vdW-DF2 gives cubic Ti$_{3}$Au (Pm-3n) (keeping the Zr$_{3}$Au lattice) a calculated band gap of 0.0 eV. As measured, unstrained Ti3Au (A15, Pm-3n) has a band gap of 0 eV (a metal, no gap).
revTPSS predicts that Mo3Co4Ni5 (P4/mmm) (-2.25% uniaxial strain along [110], other dimensions held) has a calculated band gap of 0.0 eV.
HSE12 predicts that chalcopyrite silver aluminium diselenide has a calculated band gap of 2.6 eV. Experiment gives it a band gap of 2.55 eV (chalcopyrite).
hybrid DFT (HSE06) predicts that orthorhombic MnCo$_{2}$B$_{4}$ (Immm) (magnetic moments in a 90° spiral) has a calculated band gap of 0.0 eV.
HSE06+D3(BJ) gives triclinic elemental sulfur (S) (P-1) (at 1.5 GPa) a calculated band gap of 3.1 eV. As measured, S (orthorhombic, Fddd) at ambient pressure has a band gap of 2.6 eV.
hybrid DFT (HSE06) gives cubic NaPbCoH$_{6}$ (F-43m) a calculated band gap of 2.8 eV.
HSE03 predicts that orthorhombic Fe$_{4}$PtPdNi$_{2}$ (Cmmm) has a calculated band gap of 0.0 eV.
DFT (PBEsol) predicts that tetragonal LiFeP (P4/nmm) (at 1.5 GPa) has a calculated band gap of 0.0 eV.
optB88-vdW predicts that tetragonal Ti$_{2}$MoGa$_{2}$ (P4/mbm) has a calculated band gap of 0.0 eV.
DFT (PBEsol) predicts that rhombohedral ordered In$_{0.5}$Al$_{0.5}$Sb (R3m) ((0001) in-plane biaxial strain of -1%) has a calculated band gap of 0.4 eV.
PBEsol+DMFT gives Zr3TiO8 (P-43m) a calculated band gap of 4.7 eV.
OFR2 predicts that CaAu2 (P6/mmm) has a calculated band gap of 0.0 eV.
LDA+SOC gives orthorhombic lead(II) zirconate (PbZrO$_{3}$) (Amm2) (-1.5% [001] uniaxial strain) a calculated band gap of 2.4 eV.
DFT (r2SCAN) predicts that orthorhombic CaIrGaSn (Cmc2$_{1}$) (at 0.5 GPa) has a calculated band gap of 0.0 eV.
rev-vdW-DF2 gives CdGeSe (P3m1) a calculated band gap of 0.0 eV.
r2SCAN+D3(BJ) gives trigonal YSiTe$_{3}$ (P-31m) a calculated band gap of 1.1 eV.
hybrid DFT (HSE06) gives monoclinic BiTe$_{2}$ (C2/m) a calculated band gap of 0.3 eV.
DFT (r2SCAN) gives tetragonal Mg$_{3}$BeN$_{2}$O (P4/mmm) a calculated band gap of 1.8 eV.
PBEsol+D3(BJ) predicts that trigonal CaNa$_{2}$Se$_{2}$ (P-3m1) (keeping the CaAg$_{2}$Se$_{2}$ lattice) has a calculated band gap of 2.7 eV.
hybrid DFT (HSE06) predicts that tetragonal WRu$_{3}$FeSi$_{5}$ (P4mm) has a calculated band gap of 0.0 eV.
DFT (LDA) gives C18H4F4N4S4 (P-1) (at 3 GPa) a calculated band gap of 0.9 eV.
SCAN gives monoclinic Ti$_{2}$TaMoGeSi (Pm) (applied [001]–[010] shear of +3.6%) a calculated band gap of 0.0 eV.
hybrid DFT (HSE06) gives orthorhombic Cd$_{3}$MgS$_{2}$Te$_{2}$ (Pmm2) ((100) in-plane biaxial strain of -0.8%) a calculated band gap of 1.7 eV.
hybrid DFT (HSE06) gives trigonal Ba$_{2}$PbTe$_{3}$ (P-3m1) ((0001) in-plane biaxial strain of +1%) a calculated band gap of 2.2 eV.